Computed values

According to HSE06 hybrid DFT, a Zn atom (bonded to 4 O at 1.90 to 2.12 Å; 4.5 Å from the defect's centre; 3.6 Å into the amorphous In3GaZn2O8 from the interface) at an O vacancy (charge 0; 1.1 Å into the amorphous In3GaZn2O8 from the interface) in a stack of bilayer of a-Al2O3 on top of a-In3GaZn2O8 (remark: one small model of the interface; includes a wider rearrangement of the stack; atoms move off their sites) has an IAO partial charge on Zn in the ground state of 1.51 e.

According to HSE06 hybrid DFT, a Zn atom (bonded to 4 O at 1.92 to 2.19 Å; 3.3 Å from the defect's centre; 6.2 Å into the amorphous InGaZnO4 from the interface) at an O vacancy with added 2 H (charge +4; 6.0 Å into the amorphous InGaZnO4 from the interface) in a stack of bilayer of a-SiO2 on top of a-InGaZnO4 (remark: one small model of the interface; includes a wider rearrangement of the stack; an unsure alignment; the passivant doesn't stay bonded at the defect) has an IAO partial charge on Zn in the ground state of 1.51 e.

According to HSE06 hybrid DFT, a Zn atom (bonded to 4 O at 1.87 to 2.16 Å; 2.3 Å from the defect's centre; 0.8 Å into the amorphous InGaZnO4 from the interface) at an O vacancy (charge +2; 0.2 Å into the amorphous InGaZnO4 from the interface) in a stack of amorphous Al2O3 on amorphous InGaZnO4 (remark: one small model of the interface; includes a wider rearrangement of the stack) has an IAO partial charge on Zn in the ground state of 1.54 e.

At the HSE06 hybrid DFT level, a Zn atom (bonded to 4 O at 1.86 to 2.18 Å; 2.7 Å from the defect's centre; 2.6 Å into the amorphous InGaZn4O7 from the interface) at an O vacancy (charge +2; 2.7 Å into the amorphous InGaZn4O7 from the interface) in a stack of amorphous HfO2 on amorphous InGaZn4O7 (remark: one small model of the interface; includes a wider rearrangement of the stack) shows an IAO partial charge on Zn in the ground state of 1.48 e.